DFT results

According to r²SCAN, orthorhombic Y<sub>2</sub>Ir<sub>3</sub>Si<sub>5</sub> [Ibam] has an ε<sub>2</sub> at 3 eV excluding the intraband (Drude) term of 12 and an ε<sub>2</sub> at 5 eV excluding the intraband (Drude) term of 11.

According to r²SCAN, tetragonal Sc<sub>5</sub>RuIr<sub>4</sub> [P4/mmm] has a reflectivity at 450 nm of 33 %, a reflectivity at 550 nm of 50 %, a reflectivity at 633 nm of 64 % and a reflectivity at 650 nm of 66 %.

According to r2SCAN+U shifted to the HSE06 gap, triclinic K<sub>2</sub>Mn(SO<sub>4</sub>)<sub>2</sub>·2H<sub>2</sub>O [P-1] has an index of refraction at 10° to the b-axis for a wavelength of 589 nm of 1.56, a refractive index at 589 nm in a direction 35° from the a axis of 1.58 and an index of refraction at 589 nm for light polarized 16° from the c-axis of 1.58.

At the r2SCAN+U+rVV10 level, trigonal Ti<sub>3</sub>TeCl<sub>7</sub> [P3m1] shows a m<sub>h</sub> (∥ ab) of 3.3 m_0 and a m<sub>h</sub>* along c of 6.8 m_0.

According to r²SCAN, orthorhombic Fe<sub>3</sub>Pd<sub>2</sub>Pt [Cmmm] has a L* of 82, a CIELAB a* of 0.00, a CIE b* of 3 and a colour coordinate C* (CIELAB) of 3.

At the r2SCAN+U+rVV10 level, tetragonal Rb<sub>4</sub>CrBr<sub>6</sub> [P4/mnc] shows a ΔE<sub>f</sub> of -1.71 eV/atom.

At the r2SCAN+rVV10 level, triclinic InSe<sub>3</sub> [P1] shows an energy offset between the first and second valence bands of 0.23 eV.

At the r2SCAN+rVV10 shifted to the HSE06 gap level, SiSeS [Ima2] shows a refractive index n along [100] at λ = 589 nm of 2.39, a RI at 589 nm (along b) of 2.16 and a refractive index n<sub>c</sub> at 589 nm of 2.16.

According to r2SCAN+U+rVV10 shifted to the HSE06 gap, rhombohedral Pb<sub>2</sub>VBr<sub>6</sub> [R-3] has a calculated absorption onset relative to the band gap of 0.59 eV, a photon energy at which the direct absorption coefficient reaches 10 μm⁻¹ of 4.33 eV, a direct absorption coefficient at 589 nm of 0.00 per μm and an ideal solar conversion efficiency of a 0.5 micron thick PV cell without phonon-assisted absorption of 3.4 %.

According to r²SCAN, tetragonal AgBi<sub>2</sub>CuO<sub>2</sub>Se<sub>2</sub> [P-4m2] has an effective mass of conduction electrons within the a–b plane of 0.18 m_0 and an electron effective mass along the c axis of 0.55 m_0.

According to r²SCAN, monoclinic Y<sub>4</sub>SiTeS<sub>2</sub> [P2/m] has a resistivity–mean free path product along the worst axis of 37.6 ×10⁻¹⁶ Ω m².

According to r²SCAN, tetragonal Sc<sub>2</sub>InSn [P4/mmm] has a density of states at the Fermi energy of 0.59 per eV per atom.

According to r²SCAN, tetragonal CaEuV<sub>2</sub>O<sub>8</sub> [I-4m2] has a net spin moment of 0.42 μB per atom.

According to r²SCAN, monoclinic Y<sub>8</sub>IrZn<sub>2</sub> [C2/m] has a calculated VBM–CBM gap of 0.00 eV.

According to r²SCAN, orthorhombic Co<sub>4</sub>Al<sub>3</sub>Ge [Pmmm] has a d(log moment)/d(log volume) of 1.91 and a bulk modulus of 185 GPa.

At the r²SCAN level, rhombohedral BaPt<sub>2</sub>CuGa<sub>4</sub> [R-3m] shows a mean Ba Bader volume of 28.7 Å^3, a mean Pt Bader volume of 24.3 Å^3, a mean Cu Bader volume of 11.9 Å^3 and a mean Ga Bader volume of 16.2 Å^3.

According to r²SCAN, Hf3Si2 [P4/mbm] has a L* of 75, a CIELAB a* of 0.00, a CIE b* of 4 and a colour coordinate C* (CIELAB) of 4.

At the r2SCAN+U level, rhombohedral ZnNi<sub>2</sub>IrO<sub>6</sub> [R3] shows an elastic modulus c<sub>15</sub> of -12.5 GPa.

According to r2SCAN+rVV10, orthorhombic InTe<sub>2</sub> [Cmcm] has a density of states at the Fermi energy of 0.25 per eV per atom.

According to r²SCAN, Mg4Zn3Sb2O12 [C2/c] has a ΔE<sub>f</sub> of -2.16 eV/atom.

At the r²SCAN level, tetragonal MgNbNi<sub>6</sub> [P4/mmm] shows a magnetization of 0.060 T and a degree of spin polarisation at the Fermi energy of -81 %.

At the r²SCAN level, YHf2B6 [P6/mmm] shows a ΔE<sub>f</sub> of -0.90 eV/atom.

According to HSE06, orthorhombic CrCmO<sub>3</sub> [Pnma] has a calculated VBM–CBM gap of 4.32 eV.

At the r2SCAN+rVV10 level, monoclinic Hg<sub>2</sub>TcO<sub>2</sub>F<sub>4</sub> [C2/m] shows a net spin moment of 0.00 μB per atom.

At the r2SCAN+U shifted to the HSE06 gap level, rhombohedral Cs<sub>2</sub>NiU<sub>3</sub>O<sub>12</sub> [R-3m] shows a refractive index in the long-wavelength limit of 2.27, a high-frequency dielectric constant of 5.14, a refractive index at a wavelength of 589 nm of 2.52, an optical anisotropy Δn in the long-wavelength limit of 0.181, a 589 nm birefringence of 0.316 and a photon energy at which the direct absorption coefficient reaches 1 μm⁻¹ of 2.39 eV.

According to r²SCAN, YCdIO6 [P-31c] has a mean Y Bader volume of 12.8 Å^3, a mean Cd Bader volume of 15.3 Å^3, a mean I Bader volume of 8.4 Å^3 and a mean O Bader volume of 14.1 Å^3.

According to r²SCAN, orthorhombic Zr<sub>3</sub>Cu<sub>4</sub>Ga<sub>4</sub> [Immm] has a real permittivity ε′ at 633 nm of 1.5 and an ε<sub>2</sub> at 633 nm of 20.

At the r²SCAN level, Fe2Al [Cmcm] shows an aluminum site moment of -0.11 Bohr magnetons.

At the r²SCAN level, cubic BaHg<sub>4</sub>F<sub>12</sub> [Im-3m] shows a real permittivity ε′ at 633 nm of 0.22 and an ε<sub>2</sub> at 633 nm of 0.50.

According to r2SCAN+rVV10 shifted to the HSE06 gap, HgAl2Cl8 [C2/c] has an index of refraction at 589 nm approximately perpendicular to the bc-plane of 1.78, a RI at 589 nm (along b) of 1.80 and an index of refraction at 589 nm for light polarized 4° from the c-axis of 1.81.

At the r²SCAN level, orthorhombic YBiRu<sub>2</sub>O<sub>7</sub> [Imma] shows an electron effective mass along the c axis of 1.5 m_0, a conduction-band effective mass along a of 2.6 m_0 and an effective electron mass in the b direction of 3.5 m_0.

According to r²SCAN, tetragonal Y<sub>2</sub>Sn<sub>3</sub> [P4/m] has a L* of 81, a CIELAB a* of 0.00, a CIE b* of 0.00 and a colour coordinate C* (CIELAB) of 1.